Simulation summary

Within PET-OMat-S (machine-learned potential), YLiTe2 (space group #156) is found to have a C11 of 55.35 GPa, a C12 of 17.27 GPa, a C13 of 14.93 GPa, a C33 of 34.31 GPa and a C44 of -6.35 GPa.
TaLuAs2 (space group #194) was studied in HSE06, where its bulk modulus B equals 126 GPa.
Sc2MgO4 (space group R3m) was studied in HSE06, where its cell volume per atom equals 12 Å³ per atom.
Within GGA-PBEsol, ZnMg4S3Se2 (space group #160) (biaxially strained by +1% in the (0001) plane) (remark: without LO-TO splitting) is found to have an ω_max(Γ) of 387 cm⁻¹.
Pd2SrAs2 (space group #139) was studied in MACE-MPA-0 (machine-learned potential), where its cell volume per atom equals 20 Å³ per atom.
Within PBEsol+U, VAu3SSe3 (space group #160) is found to have an orientationally averaged effective hole mass (harmonic average) of 0.456 m₀.
SnSi3 (space group #156) (uniaxial [0001] strain of -1%) was studied in r²SCAN, where its mean lateral strain ε_lat equals 0.152 %.
La2SrBaSe6 (space group #8) was studied in r²SCAN, where its cell volume per atom equals 37 Å³ per atom.
LiCo2GaS4 (space group I-42m) was studied in GGA-PBEsol, where its net magnetic moment μ equals 0.0 μ_B/atom.
Zr2Si2TeSe (space group #99) (biaxially strained by +2% in the (110) plane) was studied in HSE06, where its calculated VBM–CBM gap equals 0.0 eV.
Zn2RbBO3Br2 (space group #155) was studied in r2SCAN+D4, where its CBM effective mass equals 0.44 m₀.
Ni5CoPtFe (space group #123) was studied in HSE06, where its electronic density of states near the Fermi level (within about 0.2 eV) equals 0.342 states/eV per atom, its spin polarization around the Fermi energy equals -55.08 % and its max. atomic spin moment ms equals 3.452 μ_B.
Within WC, Ta2RuV2N5 (space group P3m1) is found to have an electronic density of states near the Fermi level (within about 0.2 eV) of 0.364 states/eV per atom.
Within LDA, 2H-VTe2 (space group P63/mmc) (remark: doubtful: it includes the strain energy of another functional's geometry) is found to have a heat of formation of -0.2 eV per atom.
Ga4InAgS4Se4 (space group #111) was studied in PET-OMat-S (machine-learned potential), where its Debye temperature from elastic constants equals 207.6 K.
Pb4SSe2Te (space group R3m) was studied in PBE0, where its calculated min. direct gap equals 1.462 eV.